wurtzite aluminum nitride, Sr_{Al} defect, charge +2, spin 3/2, about Cs symmetry, nucleus: Sr with 5 N at 2.26 to 2.93 Å, part of the defect, 2.3 Å from the atom with the most spin by HSE06 (remark: the ground state is unsure; rough, as it's sensitive to the k-mesh; the isotropic part lacks core polarization) => principal ⁸⁷Sr hyperfine value (smallest in size) -31.2 MHz, principal ⁸⁷Sr hyperfine value (middle in size) -38.7 MHz, principal ⁸⁷Sr hyperfine value (largest in size) -41.6 MHz